the TS of the protolysis Ta(CH3O)(CH3)2Cl2(g) + CH3OH(g) → Ta(CH3O)2(CH3)Cl2(g) + CH4(g) (on the singlet surface) was studied in ωB97X-D3(BJ), where its distance between the Ta and C atoms of the bond being broken equals 2.38 Å, its Mayer bond index of the breaking Ta···C bond equals 0.68, its distance between the H and O atoms of the bond being broken equals 1.18 Å, its Mayer bond index of the breaking H···O bond equals 0.47, its distance between the Ta and O atoms of the bond being made equals 2.10 Å and its MBO(Ta···O) for the bond being formed equals 0.59.